compound  symmetry  theory  volume [Å³/atom]
trigonal ordered SnWSe2.5Te1.5  P3m1, #156  rev-vdW-DF2  25